With r2SCAN, we obtain for a MgSe2(010) slab (Pnnm) (Se termination above Mg) an outer atoms move out from slab middle (Se) of 0.07 Å.
Calculations on a B2 HfRu(100) slab (a half-occupied layer of Ru termination above Hf) with r2SCAN yield an outer atoms move out from slab middle (Ru) of -0.31 Å.
Calculations on the (0001) surface of La3SnO6 (R-3) (ending in half a plane of Sn over 3 O) with r2SCAN yield an outer atoms move out from slab middle (Sn) of 0.13 Å.
With r2SCAN, we obtain for the (010) surface of Ti2Se (Pnnm) (ending in Ti over TiSe) an outer atoms move out from slab middle (Ti) of -0.22 Å.
Calculations on a MgInAlF6(0001) slab (P312) (a half-occupied layer of In termination above 3 F) with r2SCAN yield an outer atoms move out from slab middle (In) of -0.44 Å.
Calculations on a Ga(NH3)F3(100) slab (Aem2) (a half-occupied layer of F termination above H) with r2SCAN+rVV10 yield an outer atoms move out from slab middle (F) of -0.16 Å.
Calculations on the (111) surface of B2 YIr (Pm-3m) (ending in half a plane of Ir over Y) with r2SCAN yield an outer atoms move out from slab middle (Ir) of -0.42 Å.
With r2SCAN, we obtain for a EuGe2-type calcium disilicide(01-11) slab (P-3m1) (Si termination above Ca) an outer atoms move out from slab middle (Si) of 0.11 Å.
With r2SCAN+rVV10, we obtain for the (0001) surface of PtSe (R-3m) (ending in Se over Pt) an outer atoms move out from slab middle (Se) of -0.01 Å.
Calculations on a BaMn2P2(101) slab (I4/mmm) (a half-occupied layer of Ba termination above Mn) with r2SCAN yield an outer atoms move out from slab middle (Ba) of -0.41 Å.
With r2SCAN, we obtain for a FeMo3S4(100) slab (P-1) (Fe termination above S) an outer atoms move out from slab middle (Fe) of -1.67 Å.
With r2SCAN+rVV10, we obtain for a La6P5(131) slab (C2/m) (La6P5 termination above La6P5) an outer atoms move out from slab middle (P) of 0.00 Å.
Calculations on an Ag6ZrF12(0001) slab (R-3) (3 F termination above 3 F and 3 Ag) with r2SCAN yield an outer atoms move out from slab middle (F) of -0.03 Å.
Calculations on an Y2AgSe(010) slab (Cmcm) (Se termination above Y) with r2SCAN yield an outer atoms move out from slab middle (Se) of 0.14 Å.
Calculations on the (010) surface of SrCaCu(PO4)2 (P-1) (ending in O (out of SrO) over PO (out of CaPO2), O, CaO (out of CaPO2), O, Sr (out of SrO) and Cu) with r2SCAN yield an outer atoms move out from slab middle (O) of -0.18 Å.
With r2SCAN, we obtain for the (110) surface of Co2HfGa (Fm-3m) (ending in Co2HfGa over Co2HfGa) an outer atoms move out from slab middle (Co) of -0.05 Å, an outer atoms move out from slab middle (Hf) of 0.02 Å and an outer atoms move out from slab middle (Ga) of 0.00 Å.